formula, space group, case, functional, remark, result
tetragonal Nb2Se, P4/nmm, -, r2SCAN+D3(BJ), -, unit cell dimension a 3.379 angstrom; unit-cell parameter c 9.827 angstrom; crystal density 7.839 g/cm³; ⟨dNN⟩ 2.709 angstrom; average layer spacing d_avg 9.827 angstrom
orthorhombic VMgO3 (110), Cmcm, 9.3 Å thick film, LDA, -, EA 3.83 eV
Ag4Au, -, "slab cut parallel to the (10-11) plane, approximately 10 Å thick, {733} in cubic notation, with indium replacing the outermost silver", HSE06, -, DOS within ~0.2 eV of EF 0.240 states/eV per atom
AlB2-type yttrium disilicide, -, -, PBEsol, -, DOS within ~0.4 eV of EF 0.521 states/eV per atom
tetragonal HgCuAgGeSe4, I-4, "neutral Ag antisite on the Ge site (AgGe), 32-atom host supercell", r²SCAN, -, mean outward displacement of first-shell atoms from the defect site 0.129 angstrom; maximum host-atom displacement 0.296 angstrom
orthorhombic Al5NiPdSr (100), Imm2, 10.1 Å thick film, r²SCAN, -, DOS within ~0.2 eV of EF 0.530 states/eV per atom
BaZn2AlGa4, Immm, -, r²SCAN, -, DOS within ~0.4 eV of EF 0.253 states/eV per atom
cubic ordered Ta0.25Nb0.75C, Pm-3m, -, LDA, -, calculated electronic band gap 0.00 eV
half-Heusler BiPdDy, -, "Cu-on-Pd substitution (CuPd), substitution level 1/8", r²SCAN, "doubtful: the cells may be in different spin or electronic states, so their differences needn't come from the stated change", DOS within ~0.4 eV of EF 1.097 states/eV per atom; total spin magnetic moment of the cell 38.2 μB; maximum local spin moment 4.733 μB
trigonal Al2VTi3N2 (11-20), P3m1, 5.9 Å thick film, r2SCAN+D3(BJ), -, work function Φ 3.40 eV
tetragonal Al3ZnRu2, P4/mmm, -, r2SCAN+SOC, -, volume 13.6 A^3/atom
orthorhombic Ti13Si3, Pmm2, "As-on-Si substitution (AsSi) (site 3 of 3), substitution level 1/6", r²SCAN, -, DOS within ~0.4 eV of EF 1.018 states/eV per atom
tetragonal CoFeCaC2 (100), I-4m2, 8.5 Å thick film, r²SCAN, -, calculated electronic band gap 0.00 eV
BaSbAs, P3m1, "(11-20) surface, 7.2 Å film", r2SCAN+SOC, doubtful: it includes the strain energy of another functional's geometry, γ_surf 0.33 J/m^2
hexagonal CuNbSe2, P6_3mc, "neutral Cu self-interstitial (Cu(i)), 32 atoms per supercell, pure elements as reference", MS1, doubtful: it includes the strain energy of another functional's geometry, defect formation energy 1.51 eV
MnIr3Al2, P-3m1, "(10-10) surface, 7.3 Å film", MACE-MPA-0 (machine-learned potential), -, γ_surf 2.31 J/m^2
monoclinic Pd7SnTe8, Cm, dopants far apart, HSEsol, doubtful: it includes the strain energy of another functional's geometry, pair interaction energy E_int (negative values indicate attraction) 0.113 eV
Ta2W3Si10, C2/m, "(100) surface, 12.5 Å film", r2SCAN+rVV10, doubtful: it includes the strain energy of another functional's geometry, γ_surf 2.64 J/m^2
orthorhombic CuCaBaN, Cmcm, -, PET-OMat-S (machine-learned potential), -, incompressibility 40 GPa
monoclinic AuAgPt3, Cm, -, EAM (force field), -, volume 15.5 A^3/atom
hexagonal SrHOBr, P6_3mc, -, r²SCAN, -, unit cell dimension a 4.194 angstrom; unit-cell parameter c 10.59 angstrom
rhombohedral CuBa, R-3m, "neutral O interstitial (O(i)), 28-atom cell, Ba-rich growth conditions", PBEsol, -, defect formation energy -4.39 eV
triclinic ordered GaTe0.375Se0.5S0.125, P1, "P-on-Se substitution (PSe) (site 3 of 4), substitution level 1/8", HSE06+D3(BJ), doubtful, ΔE_sub 1.68 eV
orthorhombic InBi3Se6 (110), Cmc2_1, 8.9 Å thick film, HSE06, -, ⟨dNN⟩ 2.657 angstrom; z_max − z_min of the slab's atomic positions 7.992 angstrom; minimum distance between any two atoms 2.554 angstrom